Simulation summary

[r2SCAN-D4//ωB97X-D3(BJ)] gas-phase electron-impact dissociative ionization e + AlH2(NiPr2) → AlH2⁺ + NiPr2 + 2e (remark: not checked against measurements): reaction threshold energy from thermochemistry at 0 K = 10.96 eV